Calculated properties

Q: What does SOGGA give for a (001)-oriented Zn$_2$AgLa surface (Pnma, no. 62) (thickness t = 15.3 Å) (remark: doubtful: it includes the strain energy of another functional's geometry)?
A: The γ$_{surf}$ is 1.0 J/m^2.

Task: estimate the PBEsol+DMFT result for the neutral O$_{\mathrm{i}}$ defect in VMnInF$_6$ (P312, no. 149) (27-atom supercell).
Answer: largest long-lived d-shell local moment in the paramagnetic state 4.911 μ_B and largest unscreened (instantaneous) d-shell local moment 4.920 μ_B

Q: What does PBEsol+DMFT give for a (110)-oriented Al$_4$Ni surface (I4/mmm, no. 139) (thickness t = 3.9 Å)?
A: The computed bandgap energy is 0.0 eV.

Q: What does HSE06 give for the (001) surface of Zr2BN (Cmcm) (9.5 Å film)?
A: The WF is 3.1 eV.

Task: estimate the SCAN+rVV10 result for the neutral v$_{\mathrm{Si}}$ defect (site 4 of 5) in MoSi$_5$C$_6$ (P3m1, no. 156) (48-atom supercell).
Answer: electronic DOS in a window of about ±0.4 eV centered on the Fermi energy 0.201 states/eV per atom

Task: estimate the GGA-PBEsol result for Pd substituting for Ge in alpha-cristobalite GeO2 (P41212) (1 in 8).
Answer: ΔE$_{sub}$ 6.6 eV

Q: What does HISS give for CuCo$_3$Mo$_4$Nb$_4$Ti$_4$ (P$\bar{4}$3m, no. 215)?
A: The computed bandgap energy is 0.0 eV.

Task: estimate the MGGAC result for the Si$_{\mathrm{Al}}$ defect in Al$_4$Ni$_2$PtCo (I4/mmm, no. 139) (1 out of 16).
Answer: electronic DOS in a window of about ±0.4 eV centered on the Fermi energy 0.312 states/eV per atom, spin polarization around the Fermi energy -8.81 %, net spin magnetization integrated over the cell 7.115 μ_B and largest atomic spin magnetic moment 1.459 μ_B

Q: What does vdW-DF2 give for a neutral Au vacancy (next to 4 O) in AuO (C2/c) (32-atom cell)?
A: The electronic DOS in a window of about ±0.4 eV centered on the Fermi energy is 0.319 states/eV per atom.

Task: estimate the r²SCAN+D3(BJ)-ATM result for the (10-10) surface of Hf6CuTe2 (P-62m) (6.5 Å film).
Answer: WF 3.7 eV

Task: estimate the HSE06 result for a (110) film of FeSi (about 14 Å thick).
Answer: electronic DOS in a window of about ±0.2 eV centered on the Fermi energy 0.202 states/eV per atom

Task: estimate the GGA-PBEsol result for Zn$_5$CuIr$_2$ (I4/mmm, no. 139) (remark: doubtful).
Answer: electronic DOS in a window of about ±0.4 eV centered on the Fermi energy 0.343 states/eV per atom